First-principles data

According to DFT (r2SCAN), Ca3Cu3Zn in C2/m has an absorption cross section per unit volume of a small sphere in water from 400 to 700 nm of 34 μm²/μm³ and an absorption cross section per unit volume of a small sphere in water from 700 to 1350 nm of 4.5 μm²/μm³.

At the DFT (r2SCAN) level, Y6Mg23Si in Fm-3m, no. 225 shows an absorption cross section per unit volume of a small sphere in water from 400 to 700 nm of 15 μm²/μm³ and an absorption cross section per unit volume of a small sphere in water from 700 to 1350 nm of 4.3 μm²/μm³.